When wurtzite AlN with Mg replacing Al at the 180° domain wall on (21-30) (defect of charge -1, one per 81 Å² of domain wall, -2% biaxial strain at right angles to the polar axis, IDB* advancing by moving its pre-existing kinks (one every 2½ cells)) is calculated with PBEsol on r²SCAN+rVV10 geometries (remark: not checked against measurements; uncorrected for its images' field, which can attract the wall), the barrier for the wall to step through the defect (easier direction) is 1.058 eV, the barrier for the wall to step through the defect (harder direction) is 1.069 eV, the highest overall climb for the wall to pass the defect (easier direction) is 1.327 eV and the highest overall climb for the wall to pass the defect (harder direction) is 1.358 eV.
We ran r²SCAN on r²SCAN+rVV10 geometries on Gd in place of Hf at the 180° domain wall on (100) in polar orthorhombic (Pca21) HfO2 (with the tetragonal pattern reversed and the polar layers in register, charge -1, defect at (0, 0, 0) of the non-polar parent's cell, one defect per 51 Å² of wall, wall moving with oxygen crossing the cation plane) (remark: not checked against measurements; uncorrected for its images' field, which can attract the wall) and found that its barrier for the wall to step through the defect (easier direction) is 0.030 eV, its barrier for the wall to step through the defect (harder direction) is 0.258 eV, its highest overall climb for the wall to pass the defect (easier direction) is 0.346 eV and its highest overall climb for the wall to pass the defect (harder direction) is 0.347 eV.
We ran LDA on r²SCAN+rVV10 geometries on Y in place of Al paired with O in place of N at the 180° domain wall on (10-10) in wurtzite AlN (the zigzag inversion boundary IDB*, charge +1, defect at (0.333, 0.667, 0) and (0.333, 0.667, -0.5) of the non-polar parent's cell, one defect per 93 Å² of wall, wall moving held flat) (remark: not checked against measurements; uncorrected for its images' field, which can attract the wall) and found that its barrier for the wall to step through the defect (easier direction) is 3.401 eV, its barrier for the wall to step through the defect (harder direction) is 3.582 eV, its highest overall climb for the wall to pass the defect (easier direction) is 3.578 eV and its highest overall climb for the wall to pass the defect (harder direction) is 3.582 eV.
We ran r²SCAN on r²SCAN+rVV10 geometries on (Sc_Ga, O_N) defect pair at the 180° domain wall parallel to (21-30) in hexagonal wurtzite GaN (stepped IDB* (a kink each 2½ cells), propagating through movement of those kinks, net defect charge +1, defect coordinates (0.333, 0.667, 0) and (0.333, 0.667, -0.5) referred to the cell of the nonpolar parent phase, one defect in each 87 Å² of wall) (remark: not checked against measurements; uncorrected for its images' field, which can attract the wall) and found that its barrier for the wall to step through the defect (easier direction) is 0.708 eV, its barrier for the wall to step through the defect (harder direction) is 0.878 eV, its highest overall climb for the wall to pass the defect (easier direction) is 1.277 eV and its highest overall climb for the wall to pass the defect (harder direction) is 1.525 eV.
We ran r²SCAN on r²SCAN+rVV10 geometries on B dopant on the Hf site at the 180° (010) domain wall in orthorhombic Pca2_1 Hf0.5Zr0.5O2 (Pbca-like DW, reversed tetragonal mode, in-register polar layers, c-layered cations, q = -1, defect at nonpolar parent position (0, 0, 0), ADW = 53 Å² per defect, DW motion via the through-cation-plane O path) (remark: not checked against measurements; an upper bound; uncorrected for its images' field, which can attract the wall) and found that its barrier for the wall to step through the defect (easier direction) is 1.903 eV, its barrier for the wall to step through the defect (harder direction) is 1.912 eV, its highest overall climb for the wall to pass the defect (easier direction) is 1.939 eV and its highest overall climb for the wall to pass the defect (harder direction) is 1.940 eV.
We ran r²SCAN on r²SCAN+rVV10 geometries on a (11-20) 180° domain wall decorated with a nitrogen vacancy in wurtzite AlN (armchair-type IDB, defect with net charge +3e, defect coverage of one per 107 Å², planar wall displacement) (remark: not checked against measurements; uncorrected for its images' field, which can attract the wall) and found that its barrier for the wall to step through the defect (easier direction) is 1.662 eV, its barrier for the wall to step through the defect (harder direction) is 1.662 eV, its highest overall climb for the wall to pass the defect (easier direction) is 2.465 eV and its highest overall climb for the wall to pass the defect (harder direction) is 2.672 eV.
When wurtzite AlN with Be replacing Al at the 180° domain wall on (10-10) (zigzag-type IDB*, defect charge state -1, defect coverage of one per 93 Å² of wall, planar wall displacement) is calculated with HSE06 on r²SCAN+rVV10 geometries (remark: not checked against measurements; uncorrected for its images' field, which can attract the wall), the barrier for the wall to step through the defect (easier direction) is 2.735 eV, the barrier for the wall to step through the defect (harder direction) is 2.927 eV, the highest overall climb for the wall to pass the defect (easier direction) is 3.227 eV and the highest overall climb for the wall to pass the defect (harder direction) is 3.227 eV.
We ran PBEsol on r²SCAN+rVV10 geometries on Li in place of Zn at the 180° domain wall on (21-30) in wurtzite ZnO (an IDB* with a kink every 2½ cells, whose step moves those kinks, charge -1, one defect per 89 Å² of wall) (remark: not checked against measurements; uncorrected for its images' field, which can attract the wall) and found that its barrier for the wall to step through the defect (easier direction) is 0.452 eV, its barrier for the wall to step through the defect (harder direction) is 0.452 eV, its highest overall climb for the wall to pass the defect (easier direction) is 0.533 eV and its highest overall climb for the wall to pass the defect (harder direction) is 0.559 eV.